Computed values

Task: estimate the r²SCAN result for a CuMn$_3$(PO$_4$)$_4$(011) slab [Pm] (terminated by O over O, P, 2 O and Cu).
Answer: E$_{vac}$ − E$_F$ 7.93 eV

Task: estimate the r²SCAN result for the (210) surface of Sr6ZrO8 [Fm-3m] (ending in O over 2 Sr (out of Sr2ZrO2) and O and, on the other side, ending in ZrO2 (out of Sr2ZrO2) over O).
Answer: average surface energy 1.08 J/m2, position of filled surface states above the valence band edge 0.83 eV, onset of empty surface states below the bulk CB edge 1.12 eV and average isotropic surface stress (positive = tensile) 0.5 N/m

Q: What does r²SCAN give for NaCuTiS3 [Pnma]?
A: The V/N is 18.4 A^3/atom.

Q: What does r2SCAN+rVV10 with HSE06 band edges give for the Al vacancy in Ba$_2$CaAl$_2$P$_4$ [C2/m] (under the most favorable growth conditions for the defect)?
A: The defect formation energy E^f for a mid-gap Fermi level is 1.46 eV.

Q: What does r2SCAN with HSE06 band edges give for interstitial Cr in monoclinic HfO2 [P21/c]?
A: The 300 K emission peak width (FWHM) for capture of a CBM electron by the +3 charge state is 0.74 eV.

Task: estimate the r²SCAN result for the neutral Mn vacancy in Heusler Ni$_2$MnAl (Mn-rich) (remark: ends as Ni on Mn's site beside a vacancy of Ni).
Answer: E$_f$ (unrelaxed) 1.99 eV and net moment change -3.8 Bohr magnetons

Q: What does r²SCAN give for a Ti$_9$O$_2$N$_4$(0001) slab [P-3c1] (terminated by N over 3 Ti and N and, on the other side, terminated by O over 3 Ti)?
A: The average surface energy is 2.64 J/m2 and the average isotropic surface stress (positive = tensile) is 0.4 N/m.

Q: What does r2SCAN+rVV10 give for a randomly mixed alloy of SnSeTe (Te fraction 0.75) [Pnma]?
A: The mean separation between nearest-neighbor tin and selenium atoms is 2.78 Å and the mean separation between nearest-neighbor tin and tellurium atoms is 2.97 Å.

Q: What does HSE06 give for a Sr self-interstitial in antiperovskite Sr$_3$SnO [Pm-3m] (remark: further charges may be stable)?
A: The transition level ε(+2/+1) measured from the VBM is 0.16 eV, the transition level ε(+2/+1) measured down from the CBM is 0.00 eV, the transition level ε(+1/0) measured from the VBM is 0.16 eV and the donor ionization energy (+1/0) is 0.00 eV.

Task: estimate the r2SCAN with HSE06 band edges result for a Cr atom occupying a Mg lattice site in ordered Mg$_{0.25}$Zn$_{0.75}$Se [P-43m].
Answer: transition level ε(+2/+1) measured from the VBM 0.27 eV, transition level ε(+2/+1) measured down from the CBM 2.36 eV, transition level ε(+1/0) measured from the VBM 0.95 eV, donor ionization energy (+1/0) 1.68 eV, acceptor ionization energy (0/-1) 2.22 eV and transition level ε(0/-1) measured down from the CBM 0.41 eV

Task: estimate the r²SCAN result for silver hollandite (AgMn$_4$O$_8$).
Answer: enthalpy of formation -1.84 eV/atom

Q: What does r2SCAN+rVV10 with HSE06 band edges give for the S vacancy in RbNaS [P4/nmm] (remark: further charges may be stable)?
A: The zero-phonon energy for electron capture at a centre of charge +2 is 2.30 eV, the reorganization energy for electron capture by the q = +2 defect is 0.57 eV, the average vibrational quantum for electron capture by a centre of charge +2 is 22 meV, the S (Huang–Rhys, lower bound) for e⁻ capture at q = +2 is 25.9, the classical electron capture barrier ΔE$_b$ (initial charge +2) is 1.31 eV and the luminescence band maximum for radiative capture of an electron by the defect with charge +2 is 1.73 eV.

Task: estimate the r²SCAN result for a Zr$_3$Zn$_3$C(110) slab [Fd-3m] (terminated by Zn over 2 Zr and, on the other side, terminated by Zr$_2$Zn$_3$C over Zn).
Answer: average surface energy 2.00 J/m2 and average isotropic surface stress (positive = tensile) 1.6 N/m

Task: estimate the r²SCAN result for a chalcopyrite magnesium germanium diphosphide(101) slab (terminated by half a plane of P over Mg).
Answer: surface formation energy 0.97 J/m2

Q: What does r2SCAN with HSE06 band edges give for the Co vacancy in AgCoO$_2$ (silver cobaltite) [P6$_3$/mmc]?
A: The number of unpaired electrons in the +1 charge state is 0.00, the number of unpaired electrons in the 0 charge state is 3, the number of unpaired electrons in the -1 charge state is 2, the number of unpaired electrons in the -2 charge state is 1 and the number of unpaired electrons in the -3 charge state is 0.00.

Q: What does r2SCAN with HSE06 band edges give for Cl on S's site in AgBiSCl2 [Cmcm] (remark: further charges may be stable)?
A: The transition level ε(+1/-1) measured from the VBM is 1.71 eV and the transition level ε(+1/-1) measured down from the CBM is 0.25 eV.